Simulation summary

r²SCAN run on YVOSe2 (C2/m), (20-1) surface, half a plane of V termination above Se finished: E_surf = 0.61 J/m2